Calculated properties

[PBEsol] RuPt4 (R-3m): mean atomic volume = 14.7 Å³/atom